ordered In0.8Ga0.2P in #160
functional: SevenNet-0+D3(BJ) (machine-learned potential)
lowest Γ-point phonon frequency excluding acoustic modes (imaginary reported as negative): 39.22 cm⁻¹

ordered Ta0.5Nb0.5N in #164
functional: SevenNet-l3i5 (machine-learned potential)
lowest Γ-point phonon frequency excluding acoustic modes (imaginary reported as negative): 128.0 cm⁻¹